marcasite-type RuAs2 (space group Pnnm), at 4 GPa
functional: PBEsol
longest distance from As to its first shell of neighbours: 2.476 Å
change in volume: -2.232 %